Crystal & System & Functional & Remark & Principal ⁷⁵As hyperfine value (smallest in size) [MHz] & Principal ⁷⁵As hyperfine value (middle in size) [MHz] & Principal ⁷⁵As hyperfine value (largest in size) [MHz] \\
\hline
GaAs & oxygen dopant on an arsenic site paired with a beryllium dopant on a gallium site ($\mathrm{O_{As}}$–$\mathrm{Be_{Ga}}$), charge -1, spin 1/2, about Cs symmetry, nucleus: As with 4 Ga at 2.44 to 2.46 Å, 2.46 Å from the atom with the most spin & HSE06 & this charge is never the stable one; the isotropic part lacks core polarization; in a test radical the isotropic part was over 25% off the all-electron value & 81.8 & 86.5 & 139 \\